Within WC, the (001) face of MnSbTe (#14) (5.9 Å film) is found to have a work function of 4.43 eV.

Within N12, the (100) surface of LaMn2SiN (Cmcm) (5.7 Å film) (remark: not the ground state) is found to have a work function of 3.36 eV.